Task: estimate the HISS result for interstitial O near the HfO2/Si(001) interface (0.6 Å into the Si from interface 1, the upper (001) face of Si against HfO2, bonded to 2 Si at charge 0, bonded to 1 Hf + 1 Si at charge -2, Fermi level at the VBM of Si, against O2 molecules) (remark: one site in one model; not converged with the cell's size; not checked against measurements).
Answer: E_f (q = 0) -4.64 eV

Q: What does optB88-vdW//rev-vdW-DF2 give for C2H5/Ir(111) precovered with hfac at a density of 1.9 nm⁻² (1.61 nm² cell, hfac: hexafluoroacetylacetonate) (remark: the same calculation in rev-vdW-DF2 missed its lab check on clean surfaces)?
A: The ΔE_f [CH4(g)/H2(g) reference] is 0.71 eV.

Task: estimate the r2SCAN+rVV10//rev-vdW-DF2 result for CHOH adspecies on the Al termination of Ni2Al3(10-11) (remark: the same calculation in rev-vdW-DF2 missed its lab check).
Answer: formation energy (gas-phase references: CH4, H2O, H2) 1.17 eV

Q: What does RPBE//rev-vdW-DF2 give for SiHCl2 on δ-Ni2Si(100) in the b < a < c setting, Ni-terminated, precovered with CO (5.7 nm⁻²) (lateral cell area: 1.05 nm²) (remark: the same calculation in rev-vdW-DF2 missed its lab check on clean surfaces; the layer rearranges into a higher form than its reference, and a lower one may exist)?
A: The formation energy (gas-phase references: HCl, SiH4, H2) is -1.48 eV and the adsorption energy relative to that on the clean surface (positive = destabilized) is 0.85 eV.